Simulation summary

## InP, [001], [110] shear strain component = +4.5%
optB86b-vdW results
harmonic mean of the directional hole effective masses: 0.093 m_e
E_strained − E_unstrained: 6.734 meV per atom
shearing stress: 1.846 GPa
experimental value: unstrained InP (F-43m): hole mass = 0.64 m_e

## C₅H₅NO [P4₁2₁2], at a pressure of 2 GPa
MS1 results
harmonic mean of the directional hole effective masses: 3.402 m_e

## MgZnMo2O8 [P2], +0.75% shear strain between [010] and [001]
PBEsol results
remark: doubtful
harmonic mean of the directional hole effective masses: 2.286 m_e

## Cd₃SbCl₃ [Pm]
PBEsol results
harmonic mean of the directional hole effective masses: 0.204 m_e
Hill shear modulus: 5.47 GPa
aggregate Young's modulus Y (VRH): 14.25 GPa
Poisson's ratio from the Hill-averaged bulk and shear moduli: 0.303
polycrystalline longitudinal elastic wave velocity vl: 2.199 km s⁻¹

## SnBrI [Pnma], biaxial ε∥ = +0.5%, (001) plane
r²SCAN+rVV10 results
harmonic mean of the directional hole effective masses: 0.586 m_e
E_strained − E_unstrained: 0.145 meV per atom
average in-plane stress (tensile positive): 0.135 GPa

## Y₃NbO₇ [Pnma]
r2SCAN results
harmonic mean of the directional hole effective masses: 2.946 m_e
Hill shear modulus: 79.22 GPa
aggregate Young's modulus Y (VRH): 199.8 GPa
Poisson's ratio from the Hill-averaged bulk and shear moduli: 0.261
polycrystalline longitudinal elastic wave velocity vl: 6.746 km s⁻¹
experimental value: Y3NbO7 (Fm-3m): Young's modulus = 236 GPa

## Cs2PbZn2S4 [C2/m]
LDA results
harmonic mean of the directional hole effective masses: 1.157 m_e

## KLaSn₂O₆ [P4/mmm], under uniaxial strain of +2.4% in the [100] direction, other dimensions fixed
vdW-DF-cx results
remark: doubtful
harmonic mean of the directional hole effective masses: 1.880 m_e

## Pb₂CdSnS₄ [R3m], with the lattice vectors of Pb₂CdSnSe₄
PBEsol results
harmonic mean of the directional hole effective masses: 0.707 m_e

## C₂₈H₃₀O₂S₂ [P1̄], at a pressure of 1.5 GPa
rVV10 results
remark: doubtful: the cell isn't fully relaxed
harmonic mean of the directional hole effective masses: 1.783 m_e

## Sr₂TeI₂ [P3̄m1]
r²SCAN+rVV10 results
harmonic mean of the directional hole effective masses: 0.675 m_e
median of the optical transition energies: 6.466 eV

## Ga5C3N [P63mc]
BEEF-vdW results
remark: doubtful: the gap is so narrow that the bands may be inverted
harmonic mean of the directional hole effective masses: 0.379 m_e

## C₈H₄Cl₂N₂ [C2/c], at a pressure of 1 GPa
r²SCAN+D3(BJ) results
harmonic mean of the directional hole effective masses: 1.651 m_e

## CO2 [Pbcn], at 1 GPa
rVV10 results
remark: doubtful
harmonic mean of the directional hole effective masses: 2.629 m_e

## Ga₅Al₃TeSe₇ [P3m1], biaxial ε∥ = -1.5%, (0001) plane
SCAN results
harmonic mean of the directional hole effective masses: 0.258 m_e

## C₄Br₄S₃ [P1̄], at a pressure of 3 GPa
r²SCAN+D3(BJ) results
harmonic mean of the directional hole effective masses: 2.563 m_e

## Y₂CuAgSe₄ [Pm]
PBEsol results
harmonic mean of the directional hole effective masses: 0.360 m_e

## Ca₂TiSe₄ [Cmmm]
r2SCAN results
harmonic mean of the directional hole effective masses: 0.349 m_e
median of the optical transition energies: 3.442 eV

## SrCaAs4O8 [Cm]
LDA results
harmonic mean of the directional hole effective masses: 1.089 m_e

## PbGe2SeTe2 [Immm]
optB88-vdW results
remark: doubtful
harmonic mean of the directional hole effective masses: 0.074 m_e

## Na₄HgP₂ [R3̄m], -1.5% uniaxial deformation along [0001]
PBEsol+D3(BJ) results
harmonic mean of the directional hole effective masses: 0.730 m_e

## HfO3 [Cmcm]
rev-vdW-DF2 results
remark: doubtful
harmonic mean of the directional hole effective masses: 3.329 m_e

## C₂H₁₆B₉N [P2₁]
LDA results
harmonic mean of the directional hole effective masses: 2.837 m_e

## C3H3BrN2O3 [P21/m]
SCAN+rVV10 results
harmonic mean of the directional hole effective masses: 2.928 m_e